Computed values

electron-impact ion-pair formation from gas-phase PFCl2 giving PFCl⁺ and Cl⁻ by B2GP-PLYP-D3(BJ)//ωB97X-D3(BJ) (remark: not checked against measurements) => thermochemical threshold at 0 K 8.58 eV
beta-silicon nitride in P6_3/m, Cr_Si center, charge +1, spin 1/2, about Cs symmetry, nucleus: Si with 4 N at 1.72 to 1.76 Å, 3.11 Å from the atom with the most spin, mean of 2 alike by DD-PBE0 on HSE06 geometries => net spin within the atom's Voronoi cell 0.003 electrons
the aqueous reaction H2O2 + Si(GeH3)2(SiH3)(SiH2OH) → H2O + Si(GeH3)2(SiH3)(OSiH2OH), undissociated molecules at 1 mol/L in pure water, no explicit solvent by DLPNO-CCSD(T)/CBS//B3LYP-D4 plus ωB97M-V/SMD solvation (remark: checked against only a few measurements) => G(products) − G(reactants) at 25 °C -509.9 kJ mol⁻¹
neutral complex [TaO(C4H5O4)(OH)2(H2O)2] in water, distorted octahedral, singlet, ligand bound by 1 carboxyl O, protonated at carboxyl O; ligand, in any protonation state: succinate by B3LYP-D4/C-PCM with no outer waters => r(Ta–O_carboxyl) 2.082 Å, Ta–oxo bond length 1.765 Å, bond distance between tantalum and the hydroxyl oxygen 1.952 Å, shortest Ta–OH2 bond length 2.217 Å, longest Ta–OH2 bond length 2.395 Å
dissociation step Mo(HBr)(NH2)Br3(ad) → Mo(NH2)Br3(ad) + HBr(ad) on β-Mo2N(001) with mixed Mo/N termination by harmonic transition-state theory on RPBE//rev-vdW-DF2 => log10(k_1/s⁻¹), forward step, T = 200 °C 13.0, log10(k_1/s⁻¹), forward step, T = 300 °C 13.1, log10(k_1/s⁻¹), forward step, T = 400 °C 13.1, log10 of the site-normalized backward rate constant in s⁻¹ at unit coverages, 300 °C 11.9
OH-terminated m-ZrO2(-111) (4.5 bridging OH nm⁻²), surface O atom (bonded to 3 Zr, and to Zr of the adsorbate; 0.9 Å below the adsorbate-free surface's top heavy atom) beside the adsorbed product of the step O-Zr(C5H5)(NMe2)2* + O3 → O-Zr(NMe2)2(C5H5O3)* (earlier: ZrCp(NMe2)3 binds at O-H and loses NMe2 as HNMe2), coverage 0.75 per nm² by PBEsol ΔSCF on r2SCAN+rVV10 geometries (remark: its lab check passed, but had no case like this; the product may have lower forms) => O 1s XPS peak position on a binding-energy scale zeroed at the adsorbate-free surface's vacuum level and calibrated with one measured line 534.82 eV, ΔBE(O 1s) vs. the substrate peak -0.01 eV
a-InGaZnO4, O atom (neighbours Ga at 1.82 Å (which has 4 O), Zn at 1.97 Å (3 O), In at 2.09 Å (5 O); 2.41 Å from the defect) at an O vacancy (charge 0; the missing O was bonded to 1 In, 1 Ga and 1 Zn; nearest metals Zn at 1.7 Å, Ga at 1.7 Å, In at 2.5 Å, Ga at 2.6 Å and In at 2.9 Å) by LAK on r2SCAN geometries (remark: such values missed their lab check; a learned potential made the glass; includes a lasting rearrangement of the glass) => oxygen-17 quadrupolar coupling C_Q 5.15 MHz, asymmetry parameter of the nuclear quadrupole interaction 0.38
Ti grown pseudomorphically on Ta(100), 3 monolayers by r2SCAN+rVV10 => electronic work function (EWF) 3.40 eV, d_min(first layer–Ta_sub) 2.84 Å, layer-resolved Hirshfeld spin moment per atom of the top layer, absolute value 0.48 Bohr magnetons, top-layer ε_d relative to E_F 1.06 eV
CpAl(CH3CH(CH2)CH3)(ads) → Al(CH3CH(CH2)CH3)(ads) + Cp(ads) on the Al/Rh-terminated (110) surface of RhAl by RPBE//rev-vdW-DF2 => energy barrier for the surface reaction from the adsorbed initial state 0.16 eV
TaN in P-6m2, free-standing 0.72 nm thick (0001) film, 5 atomic layers, both faces Ta-terminated, with 6.7 Cl atoms/nm² adsorbed in an ordered layer on the top face, 300 K, current along [1-100] by PBEsol + non-self-consistent spin-orbit coupling on rescaled r2SCAN geometries (remark: not checked against measurements; a slightly lower magnetic state may exist; the adsorbed atoms are so close that they probably repel and overlap; for the clean film: functionals differ widely on its moments) => G_bal/G_bal,clean along the same crystal direction 0.530
a free-standing (100) film of 6 cation layers cut from polar orthorhombic (Pca21) Hf0.5Zr0.5O2, polar axis c, Hf and Zr in alternate planes, in-plane lattice relaxed, with areas as cut, bare, faces named by its polarization as cut by r2SCAN+rVV10 (remark: not checked against measurements; the film left that phase as it relaxed, and what it became depends on the search) => effective coordination number (ECN) in cation layer 1, counting from the positively polarised face 5.2, effective coordination number (ECN) in cation layer 2, counting from the positively polarised face 6.3, effective coordination number (ECN) in cation layer 3, counting from the positively polarised face 6.6, effective coordination number (ECN) in cation layer 4, counting from the positively polarised face 6.6, effective coordination number (ECN) in cation layer 5, counting from the positively polarised face 6.3, effective coordination number (ECN) in cation layer 6, counting from the positively polarised face 5.2
a-Al2O3 with an OH site density of 7.2 sites/nm², reaction [C5H7O2]* + Mo(MeCp)(CO)2(NO) → [C5H7O2]Mo(MeCp)(CO)(NO)* + CO (Mo(MeCp)(CO)2(NO) = dicarbonyl(methylcyclopentadienyl)(nitrosyl)molybdenum) at a full inhibitor layer of acetylacetone (enol) (bound by Hacac + OH* → C5H7O2* + H2O; 3.6 per nm²), less one molecule per cell,, 1.11 nm² cell by r2SCAN+rVV10 (remark: not checked against measurements; one patch of a glass that a learned potential made; the slab has a lower form) => energy change of reaction from isolated reactants to adsorbed products 1.43 eV, overall reaction energy, separated reactants to separated products 1.43 eV